Simulation summary

Within r2SCAN, diffusion of the interstitial B along the coincidence interface of tetragonal MoSi2(110) with Ta-terminated WC-type TaN(0001) (matched at 4:9 surface cells, rotated by 0.1°, TaN strained by 2.8% and 2.5%) (remark: this method missed its lab check; an idealized interface) is found to have a segregation energy referenced to the identical defect in bulk MoSi<sub>2</sub> (negative values favor segregation) of -1.84 eV.

diffusion of the pair of substitutional Ti and a vacancy on Si sites along the coincidence interface of tetragonal MoSi2(110) with Ti-terminated TiN(111) (matched at 4:9 surface cells, rotated by 0.1°, TiN strained by 0.9% and 0.6%) was studied in PBEsol (remark: the same calculation in r2SCAN missed its lab check; an idealized interface), where its segregation energy referenced to the identical defect in bulk MoSi<sub>2</sub> (negative values favor segregation) equals -0.81 eV.

Within RPBE, diffusion of the interstitial H along the coincidence interface of tetragonal MoSi2(110) with β-Si3N4(0001) (matched at 3:1 surface cells, rotated by 29.9°, Si3N4 strained by 3.1% and 2.8%) (remark: the same calculation in r2SCAN missed its lab check; an idealized interface; some host atoms leave their sites in the lowest form) is found to have a segregation energy referenced to the identical defect in bulk MoSi<sub>2</sub> (negative values favor segregation) of -1.81 eV.

diffusion of the Si self-interstitial along the coincidence interface of tetragonal MoSi2(110) with N-terminated wurtzite AlN(000-1) (matched at 4:9 surface cells, rotated by 0.1°, AlN strained by -2.8% and -3.1%) was studied in r2SCAN (remark: this method missed its lab check; an idealized interface), where its segregation energy referenced to the identical defect in bulk MoSi<sub>2</sub> (negative values favor segregation) equals -4.94 eV.